the gas-phase ligand exchange GaF3 + Al(C2H5)3 → Ga(C2H5)F2 + Al(C2H5)2F | PBE0-D3(BJ)//ωB97X-D3(BJ) (remark: not checked against measurements) | enthalpy change from reactants to products at 298 K -144.7 kJ/mol